DFT results

According to DFT-r2SCAN, an O atom (bonded to 2 In and 1 Ga; 2.95 Å from the defect) at interstitial H (charge +1; as a hydroxyl; nearest metals In at 2.6 Å, Ga at 2.6 Å, In at 2.7 Å, In at 2.8 Å and In at 3.5 Å) in amorphous indium-gallium oxide (2:1 In:Ga) (remark: such values missed their lab check; a learned potential made the glass) has a quadrupole coupling C_Q of ¹⁷O of 4.83 MHz and a field-gradient asymmetry η of 0.76.

According to LAK on r2SCAN geometries, an O atom (bonded to 3 In; 2.72 Å from the defect) at interstitial H (charge +1; as a hydroxyl; nearest metals In at 2.6 Å, In at 2.6 Å, In at 2.6 Å, In at 2.8 Å and In at 3.4 Å) in amorphous indium-zinc oxide (5:1 In:Zn) (remark: such values missed their lab check; a learned potential made the glass) has a quadrupole coupling C_Q of ¹⁷O of 4.41 MHz.

At the DFT-r2SCAN level, an O atom (bonded to 4 Zn; 3.01 Å from the defect) at interstitial H (charge -1; as a hydroxyl; nearest metals Zn at 2.3 Å, Zn at 2.5 Å, Zn at 2.5 Å, Zn at 2.5 Å and In at 2.8 Å) in amorphous In-Zn oxide (In:Zn = 1:5) (remark: such values missed their lab check; a learned potential made the glass; it may ionize in a larger cell; metals trap two of the electrons, and in HSE06 such forms are almost never as stable as charge +1; includes a lasting rearrangement of the glass) shows a quadrupole coupling C_Q of ¹⁷O of 2.84 MHz and a field-gradient asymmetry η of 0.86.

According to LAK on r2SCAN geometries, an O atom (bonded to 2 Ga and 1 Zn; 3.55 Å from the defect) at an O vacancy holding two H (charge 0; as two H on metals; the missing O was bonded to 3 Ga; nearest metals Ga at 1.7 Å, Ga at 1.9 Å, Ga at 2.1 Å, Zn at 2.9 Å and Ga at 3.0 Å) in amorphous gallium-zinc oxide (5:1 Ga:Zn) (remark: such values missed their lab check; a learned potential made the glass) has a quadrupole coupling C_Q of ¹⁷O of 5.08 MHz.

At the DFT-r2SCAN level, an O atom (bonded to 2 In and 2 Ga; 2.68 Å from the defect) at interstitial H (charge +1; as a hydroxyl; nearest metals Ga at 2.3 Å, In at 2.4 Å, Ga at 2.5 Å, In at 2.7 Å and Ga at 2.8 Å) in amorphous indium-gallium oxide (1:5 In:Ga) (remark: such values missed their lab check; a learned potential made the glass) shows a quadrupole coupling C_Q of ¹⁷O of -2.05 MHz and a field-gradient asymmetry η of 0.67.

At the HSE06 on r2SCAN geometries level, an O atom (bonded to 1 Ga and 2 Zn; 2.71 Å from the defect) at an O vacancy holding one H (charge +1; as H on metal; the missing O was bonded to 1 Ga and 3 Zn; nearest metals Ga at 1.7 Å, Zn at 2.2 Å, Zn at 2.3 Å, Zn at 2.6 Å and Zn at 3.4 Å) in amorphous gallium-zinc oxide (1:2 Ga:Zn) (remark: such values missed their lab check; a learned potential made the glass) shows a quadrupole coupling C_Q of ¹⁷O of 4.34 MHz.

At the HSE06 on r2SCAN geometries level, an O atom (bonded to 1 In and 3 Zn; 2.95 Å from the defect) at an O vacancy (charge 0; the missing O was bonded to 1 In and 3 Zn; nearest metals Zn at 1.5 Å, Zn at 1.7 Å, Zn at 1.8 Å, In at 2.8 Å and In at 2.9 Å) in amorphous indium-zinc oxide (1:2 In:Zn) (remark: such values missed their lab check; a learned potential made the glass) shows a quadrupole coupling C_Q of ¹⁷O of 1.29 MHz.

At the LAK on r2SCAN geometries level, an O atom (bonded to 2 Ga and 1 Zn; 2.65 Å from the defect) at interstitial H (charge -1; as a hydroxyl; nearest metals Zn at 2.2 Å, Zn at 2.5 Å, Ga at 2.5 Å, Ga at 2.7 Å and Ga at 2.7 Å) in amorphous gallium-zinc oxide (2:1 Ga:Zn) (remark: such values missed their lab check; a learned potential made the glass; the structure isn't a minimum in HSE06; metals trap two of the electrons; includes a lasting rearrangement of the glass) shows a quadrupole coupling C_Q of ¹⁷O of 4.12 MHz.

At the DFT-r2SCAN level, an O atom (bonded to 4 In; 3.84 Å from the defect) at an O vacancy with one H 2.2 Å away (charge -1; as H on metal; the missing O was bonded to 2 In and 1 Zn; the metals nearest to the vacant site are In at 1.6 Å, Zn at 1.7 Å, In at 2.4 Å, Ga at 3.3 Å and In at 3.5 Å) in In-Ga-Zn oxide (amorphous, 3:1:1 metal atomic ratio) (remark: such values missed their lab check; a learned potential made the glass; it may ionize in a larger cell; metals trap two of the electrons, and in HSE06 such forms are almost never as stable as charge +1) shows a quadrupole coupling C_Q of ¹⁷O of -1.95 MHz and a field-gradient asymmetry η of 0.58.

According to LAK on r2SCAN geometries, an O atom (bonded to 2 In and 2 Zn at 1.97 to 2.30 Å) in In-Ga-Zn oxide (amorphous, 2:1:2 metal atomic ratio) (defect-free, quenched sample 5) (remark: such values missed their lab check; a learned potential made the glass) has a quadrupole coupling C_Q of ¹⁷O of -1.33 MHz.

According to HSE06 on r2SCAN geometries, an O atom (bonded to 4 In; 3.96 Å from the defect) at an O vacancy (charge +2; the missing O was bonded to 2 In and 2 Zn; nearest metals Zn at 1.8 Å, In at 2.3 Å, In at 2.3 Å, Zn at 2.8 Å and Ga at 3.3 Å) in In-Ga-Zn oxide (amorphous, 1:1:2 metal atomic ratio) (remark: such values missed their lab check; a learned potential made the glass) has a quadrupole coupling C_Q of ¹⁷O of 1.12 MHz.

According to HSE06 on r2SCAN geometries, an O atom (bonded to 2 Ga and 1 Zn; 3.25 Å from the defect) at interstitial H (charge -1; as a hydroxyl; nearest metals Zn at 2.4 Å, Ga at 2.4 Å, Zn at 2.4 Å, Zn at 2.7 Å and Ga at 3.1 Å) in In-Ga-Zn oxide (amorphous, 2:1:3 metal atomic ratio) (remark: such values missed their lab check; a learned potential made the glass; it may ionize in a larger cell; metals trap two of the electrons, and in HSE06 such forms are almost never as stable as charge +1) has a quadrupole coupling C_Q of ¹⁷O of 4.68 MHz.

According to LAK on r2SCAN geometries, an O atom (bonded to 1 Ga and 3 Zn at 1.91 to 2.04 Å) in amorphous Ga-Zn oxide (Ga:Zn = 1:1) (defect-free, quenched sample 3) (remark: such values missed their lab check; a learned potential made the glass) has a quadrupole coupling C_Q of ¹⁷O of -1.91 MHz.

At the LAK on r2SCAN geometries level, an O atom (bonded to 3 Ga; 2.87 Å from the defect) at an O vacancy with one H 3.0 Å away (charge -1; as H on metal; the missing O was bonded to 3 Ga; the metals nearest to the vacant site are Ga at 1.5 Å, Ga at 1.8 Å, Ga at 2.3 Å, Ga at 3.2 Å and Ga at 3.5 Å) in amorphous form of Ga<sub>2</sub>O<sub>3</sub> (remark: such values missed their lab check; a learned potential made the glass; metals trap two of the electrons) shows a quadrupole coupling C_Q of ¹⁷O of 3.97 MHz.

At the r2SCAN with semicore states level, an O atom (bonded to 1 In and 2 Ga at 1.82 to 2.12 Å) in In-Ga-Zn oxide (amorphous, 1:4:1 metal atomic ratio) (defect-free, quenched sample 3) (remark: such values missed their lab check; a learned potential made the glass) shows a quadrupole coupling C_Q of ¹⁷O of 5.07 MHz.

According to LAK on r2SCAN geometries, an O atom (bonded to 4 In; 3.04 Å from the defect) at an O vacancy (charge +2; the missing O was bonded to 4 In; nearest metals In at 2.1 Å, In at 2.3 Å, In at 2.5 Å, In at 2.6 Å and In at 3.3 Å) in amorphous indium-zinc oxide (2:1 In:Zn) (remark: such values missed their lab check; a learned potential made the glass) has a quadrupole coupling C_Q of ¹⁷O of 2.18 MHz.

At the r2SCAN with semicore states level, an O atom (bonded to 2 In and 2 Zn at 1.92 to 2.21 Å) in amorphous In-Ga-Zn oxide (In:Ga:Zn = 1:1:4) (defect-free, quenched sample 6) (remark: such values missed their lab check; a learned potential made the glass) shows a quadrupole coupling C_Q of ¹⁷O of 1.96 MHz.

According to LAK on r2SCAN geometries, an O atom (bonded to 2 In, 1 Ga and 1 Zn; to 2 In and 1 Ga without the defect; 3.72 Å from the defect) at interstitial H (charge +1; as a hydroxyl; nearest metals Ga at 2.4 Å, Ga at 2.5 Å, Ga at 2.6 Å, In at 2.8 Å and Zn at 2.8 Å) in In-Ga-Zn oxide (amorphous, 2:3:1 metal atomic ratio) (remark: such values missed their lab check; a learned potential made the glass) has a quadrupole coupling C_Q of ¹⁷O of 3.68 MHz.

At the DFT-r2SCAN level, an O atom (bonded to 3 In and 1 Ga; 3.75 Å from the defect) at an O vacancy (charge +2; the missing O was bonded to 2 In and 1 Ga; nearest metals In at 2.0 Å, In at 2.3 Å, Ga at 2.5 Å, In at 3.1 Å and In at 3.4 Å) in amorphous In-Ga-Zn oxide (In:Ga:Zn = 2:1:1) (remark: such values missed their lab check; a learned potential made the glass; includes a lasting rearrangement of the glass) shows a quadrupole coupling C_Q of ¹⁷O of 1.62 MHz and a field-gradient asymmetry η of 0.49.

At the LAK on r2SCAN geometries level, an O atom (bonded to 2 In and 2 Zn at 1.92 to 2.27 Å) (the lower in coupling of 2 such) in amorphous indium-zinc oxide (1:1 In:Zn) (defect-free, quenched sample 7) (remark: such values missed their lab check; a learned potential made the glass) shows a quadrupole coupling C_Q of ¹⁷O of 1.76 MHz.

At the DFT-r2SCAN level, an O atom (neighbours Ga at 1.93 Å (which has 5 O), Ga at 1.99 Å (5 O), In at 2.26 Å (6 O), In at 2.27 Å (6 O); 1.67 Å from the defect) at an O vacancy (charge +2; the missing O was bonded to 3 Ga; nearest metals Ga at 1.6 Å, Ga at 2.1 Å, Ga at 2.7 Å, Ga at 2.7 Å and In at 3.2 Å) in a-InGaZnO<sub>4</sub> model prepared by cooling at 3 K/ps (remark: such values missed their lab check; a learned potential made the glass; includes a lasting rearrangement of the glass) shows a quadrupole coupling C_Q of ¹⁷O of 3.08 MHz and a field-gradient asymmetry η of 0.54.

At the HSE06 on r2SCAN geometries level, an O atom (of a hydroxyl; neighbours In at 2.18 Å (which has 6 O), In at 2.20 Å (5 O), In at 2.33 Å (6 O); H at 0.971 Å; 0.97 Å from the defect) at interstitial H (charge +1; as a hydroxyl; nearest metals In at 2.7 Å, In at 2.7 Å, In at 2.8 Å, Ga at 3.1 Å and In at 3.5 Å) in amorphous indium-gallium oxide (3:1 In:Ga) (remark: such values missed their lab check; a learned potential made the glass) shows a quadrupole coupling C_Q of ¹⁷O of -6.21 MHz and a field-gradient asymmetry η of 0.17.

At the DFT-r2SCAN level, an O atom (bonded to 1 In and 2 Ga; 2.67 Å from the defect) at interstitial H (charge -1; as H on metal; nearest metals In at 1.8 Å, Ga at 2.9 Å, Ga at 3.0 Å, Ga at 3.2 Å and Ga at 3.3 Å) in amorphous indium-gallium oxide (1:1 In:Ga) (remark: such values missed their lab check; a learned potential made the glass; usually not the lowest form at this charge) shows a quadrupole coupling C_Q of ¹⁷O of 6.63 MHz and a field-gradient asymmetry η of 0.48.

At the LAK on r2SCAN geometries level, an O atom (bonded to 1 In and 2 Ga; 3.06 Å from the defect) at an O vacancy holding one H (charge -1; as H on metal; the missing O was bonded to 2 In and 1 Ga; nearest metals In at 1.6 Å, Ga at 1.8 Å, In at 2.5 Å, Ga at 3.1 Å and Ga at 3.3 Å) in amorphous In-Ga oxide (In:Ga = 1:2) (remark: such values missed their lab check; a learned potential made the glass; metals trap two of the electrons, and in HSE06 such forms are almost never as stable as charge +1) shows a quadrupole coupling C_Q of ¹⁷O of 5.06 MHz.